Calculated properties

Formula & Case & Theory & Directionally averaged hole effective mass (harmonic mean) [mₑ] \\
\hline
B1 NaBr & at 3 GPa & GGA-PBEsol & 0.854 \\